Simulation summary

crystal; method; copper–oxygen bond length in the adsorbate [angstrom]; longest carbon-fluorine bond length in the adsorbate [angstrom]
Cu(CF2C(O)CHC(CF3)O) adsorbed on Al/Cu-terminated η2-CuAl(001) (axes b < c < a); rev-vdW-DF2; 2.06; 1.41